one Fe atom on a free-standing h-BN sheet, one layer thick, with a 21.8° grain boundary built from 5-7 dislocation cores with B-B bonds (where it lands from above) was studied in r2SCAN+rVV10, where its Bader charge of Fe equals 0.28 e, its Hirshfeld moment of Fe equals 3.69 μB, its net spin moment equals 4 μB and its shortest Fe-B distance equals 2.13 Å.